Li₂SbNbO₆ (space group R3̄, rhombohedral), +1.5% [0001] uniaxial strain by GW (G0W0 from PBE) => theoretical band gap E_g 4.40 eV
BaPbZr2O6 (space group P4/mmm) by HSE03 => theoretical band gap E_g 4.38 eV
GaAlSb2 (space group R3m), +2.4% biaxial strain in the (0001) plane by PBE+D3(BJ) => theoretical band gap E_g 0.00 eV
Ti₂ZrHfO₈ (space group C222, orthorhombic), -1.5% [010] uniaxial strain by mBJ => theoretical band gap E_g 3.14 eV